First-principles data

Y8CP3S4 (R-3m, no. 166), Bi-for-Y substitution (next to 1 C, 2 P and 3 S), 1 in every 16 substituted by BEEF-vdW => density of states within about 0.4 eV of the Fermi level 0.288 states/eV per atom
MgIn2Bi (P4/mmm, no. 123), neutral Bi vacancy, 32-atom host supercell by DFT (LDA) => density of states within about 0.4 eV of the Fermi level 0.478 states/eV per atom
Ta2BSe2, Te-for-Se substitution in a sheet, 1 in every 14 substituted by DFT-r2SCAN => density of states within about 0.4 eV of the Fermi level 0.316 states/eV per atom
Sc2Ru12P7 (P-6, no. 174), Cl-for-P substitution (7-fold site), 1 in every 14 substituted by DFT-HSE06 => density of states within about 0.4 eV of the Fermi level 0.231 states/eV per atom
PtPdSn4 (P4/mmm, no. 123) by DFT-HSE06 => density of states within about 0.4 eV of the Fermi level 0.313 states/eV per atom
Ti3VO8 (Immm, no. 71) by DFT-HSE06 => density of states within about 0.4 eV of the Fermi level 0.000 states/eV per atom, largest spin moment on one atom 0.848 μB
MgPd3Au3 (P6_3/m, no. 176) by vdW-DF3-opt2 => density of states within about 0.4 eV of the Fermi level 0.340 states/eV per atom
ZrTi2N4 (Cmcm), Sb substituting for Ti, 25% Sb by optB88-vdW => density of states within about 0.4 eV of the Fermi level 0.150 states/eV per atom
Ta2Co5NiAl4 (I4/mmm) by DFT-PBEsol => density of states within about 0.4 eV of the Fermi level 0.605 states/eV per atom, shear modulus (Hill average) 107.7 GPa, Young's modulus (Hill average) 275.4 GPa, highest zone-centre vibration of the computed cell 396.1 cm⁻¹, energy of mixing from TaCo3Al2 and TaNi3Al2 in the P4/mmm structure 0.302 meV/atom, Poisson's ratio (Hill average) 0.278
hcp metallic silver, substitutional Nb, 6.25% Nb doping by DFT-r2SCAN => density of states within about 0.4 eV of the Fermi level 0.387 states/eV per atom
Ca3Ni7Zn2 (C2/m) by DFT-PBEsol => density of states within about 0.4 eV of the Fermi level 0.761 states/eV per atom
Sr2Pd3AgBi4 (P-4m2, no. 115), neutral Pd vacancy (5-fold site), 30-atom host supercell by r2SCAN+D3(BJ)-ATM+SOC => density of states within about 0.4 eV of the Fermi level 0.451 states/eV per atom
TiMoS3Te (P3m1, no. 156), In-for-Mo substitution (next to 6 S), 1 in every 6 substituted by rev-vdW-DF2 => density of states within about 0.4 eV of the Fermi level 0.574 states/eV per atom
Y4PtAu3 (Pmm2), neutral Y vacancy (next to 5 Au and 2 Pt), 32-atom cell by r2SCAN+D3(BJ)+SOC => density of states within about 0.4 eV of the Fermi level 0.605 states/eV per atom
WRuIr2O8 (Cmm2, no. 35) by r2SCAN+rVV10 => density of states within about 0.4 eV of the Fermi level 0.457 states/eV per atom
Zr3AlC2 MAX phase (P63/mmc), Ga substituting for Al, 1 in 6 by DFT-r2SCAN => density of states within about 0.4 eV of the Fermi level 0.272 states/eV per atom
Sc6Sb2As3Te (C2/m, no. 12), neutral native Sc interstitial, 36-atom host supercell by r2SCAN+SOC => density of states within about 0.4 eV of the Fermi level 0.411 states/eV per atom
RuCoNi2Si8 (I4/mmm, no. 139), neutral Ru antisite on the Si site (site 1 of 2), 24-atom host supercell by mBEEF => density of states within about 0.4 eV of the Fermi level 0.289 states/eV per atom
PdNi2Ag3In9 (P3m1, no. 156), neutral Ni vacancy (next to 3 Ag and 8 In), 45-atom host supercell by BEEF-vdW => density of states within about 0.4 eV of the Fermi level 0.333 states/eV per atom
WSe6ICl6 (P-1, no. 2), S-for-Se substitution (site 3 of 3), 1 in every 12 substituted by HISS => density of states within about 0.4 eV of the Fermi level 0.205 states/eV per atom
Ti2ZnN (P63/mmc) by OFR2 => density of states within about 0.4 eV of the Fermi level 0.523 states/eV per atom
HfTa3C4 (I4/mmm) by HSEsol => density of states within about 0.4 eV of the Fermi level 0.243 states/eV per atom
orthorhombic Cu2GeSe3 (Imm2), V substituting for Cu, 1 in 10 by DFT-PBEsol (remark: doubtful: it relaxed to a cell whose proportions differ from the given one's by over 8%) => density of states within about 0.4 eV of the Fermi level 0.245 states/eV per atom, spin polarisation near the Fermi level 5.40 %, net spin moment of the cell 2.025 μB, largest spin moment on one atom 1.707 μB
La8Ir5Ni (I-4, no. 82), neutral Ir vacancy (site 1 of 2), 28-atom host supercell by r2SCAN+rVV10 => density of states within about 0.4 eV of the Fermi level 0.612 states/eV per atom
Y5BSe4 (I4/m, no. 87), In-for-Y substitution (next to 2 B and 4 Se), 1 in every 15 substituted by DFT (LDA) => density of states within about 0.4 eV of the Fermi level 0.389 states/eV per atom
Pt2Pd13 (P-1, no. 2), neutral Pd vacancy (site 6 of 7), 30-atom host supercell by DFT-r2SCAN => density of states within about 0.4 eV of the Fermi level 1.619 states/eV per atom
Ba2MgGa3Al4 (P-4m2, no. 115) by r2SCAN+SOC => density of states within about 0.4 eV of the Fermi level 0.254 states/eV per atom
Cd6SSe5 (Cmmm, no. 65) by DFT-PBEsol => density of states within about 0.4 eV of the Fermi level 0.284 states/eV per atom
ordered Ge0.5SiSn0.5C (P6_3mc, no. 186) by DFT-r2SCAN (remark: doubtful) => density of states within about 0.4 eV of the Fermi level 0.109 states/eV per atom
FeCoPd2P2 (P-4m2), As substituting for P, 1 in 8 by HSE12s => density of states within about 0.4 eV of the Fermi level 0.336 states/eV per atom
BaZrP2 (R-3m, no. 166), neutral Ba vacancy, 28-atom host supercell by DFT-PBEsol => density of states within about 0.4 eV of the Fermi level 0.361 states/eV per atom
ScTiAl6 (P4/mmm), Cd substituting for Al (next to 8 Al, 2 Sc and 2 Ti), 1 in 24 by DFT-PBEsol => density of states within about 0.4 eV of the Fermi level 0.401 states/eV per atom